C5FeO5 (space group C2/c, No. 15), ε_biax = -2.4% in the (100) plane
functional: r²SCAN+rVV10
calculated band gap: 3.81 eV